Task: estimate the HSE06 on r²SCAN+rVV10 geometries result for a free-standing (101) slab of nonpolar orthorhombic (Pbcn) Hf0.5Zr0.5O2 with 3 cation layers (orientation given in the axes of a 4.9 × 5.7 × 5.2 Å cell, Hf planes alternating with Zr planes, both faces clean) (remark: not checked against measurements; the film left that phase as it relaxed, and what it became depends on the search).
Answer: slab energy in excess of the bulk crystal divided by the total area of both surfaces 1.194 J/m², relative energy ΔE referenced to monoclinic P21/c bulk 1100.8 meV per cation and absolute difference in E_vac between the top and bottom surfaces 0.00 eV

Task: estimate the HSE06 on r²SCAN+rVV10 geometries result for polar o-HfO2 (101) (bulk Pmn2_1, free-standing slab, 4 cation layers) (indexed using lattice constants 3.4 × 5.1 × 3.8 Å, uncoated, each face named for its polarity prior to relaxation) (remark: not checked against measurements; the film left that phase as it relaxed, and what it became depends on the search).
Answer: slab energy in excess of the bulk crystal divided by the total area of both surfaces 1.242 J/m², relative energy ΔE referenced to monoclinic P21/c bulk 642.3 meV per cation and electron potential energy in vacuum outside the positive polar surface minus that outside the negative one 0.00 eV

Task: estimate the PBEsol on r²SCAN+rVV10 geometries result for an unsupported (001) nanosheet comprising 7 cationic layers of orthorhombic Pca21-ZrO2 (c as the polar axis, unpassivated, surface polarity assigned as cleaved) (remark: not checked against measurements; the film left that phase as it relaxed, and what it became depends on the search).
Answer: slab energy in excess of the bulk crystal divided by the total area of both surfaces 1.448 J/m², relative energy ΔE referenced to monoclinic P21/c bulk 397.0 meV per cation and electron potential energy in vacuum outside the positive polar surface minus that outside the negative one 0.04 eV